beta-Ti3Au [Pm-3n], Si substituting for Au, 1 in 8
functional: DFT-r2SCAN
substitutional energy: -0.38 eV

alpha-molybdenum diboride [P6/mmm], Zr atom occupying a Mo lattice site, 1-in-18 replacement
functional: DFT-r2SCAN
substitutional energy: -2.21 eV

SnGe11 [Pm], Sb atom occupying a Ge lattice site (site 1 of 11), 1-in-44 replacement
functional: DFT-r2SCAN
remark: doubtful
substitutional energy: 0.66 eV

Mo3Zn [Pm-3n], Al substituting for Zn, 1 in 8
functional: DFT-HSE06
substitutional energy: -1.52 eV

Pt3Al [I4/mcm], Ag substituting for Al, 1 in 8
functional: DFT-r2SCAN
substitutional energy: 3.50 eV

La2Pd2Pb [P4/mbm], Al substituting for Pb, 1 in 6
functional: r2SCAN+SOC
remark: doubtful: it includes the strain energy of another functional's geometry
substitutional energy: 0.53 eV

Ca2AuAg [Fm-3m], Pb atom occupying an Au lattice site, 1-in-8 replacement
functional: DFT-PBEsol
remark: doubtful
substitutional energy: 0.29 eV

La4Pt3Cu [Pmm2], Al atom occupying a Pt lattice site (site 3 of 3), 1-in-12 replacement
functional: DFT-PBEsol
substitutional energy: 1.81 eV

L12 FePd3 [Pm-3m], Ru atom occupying a Fe lattice site, 1-in-8 replacement
functional: PET-OMat-S (machine-learned potential)
substitutional energy: 1.27 eV

Y3AuZn2 [P-3m1], Ag atom occupying an Au lattice site, 1-in-6 replacement
functional: r2SCAN+rVV10
substitutional energy: 1.18 eV

ordered In0.8Ga0.2N [I-4], C atom occupying a N lattice site (next to 4 In), 1-in-15 replacement
functional: DFT-r2SCAN
substitutional energy: 3.28 eV

Te4O9 [R-3], Bi substituting for Te (6-fold site), 1 in 8
functional: r2SCAN+D3(BJ)
substitutional energy: 2.50 eV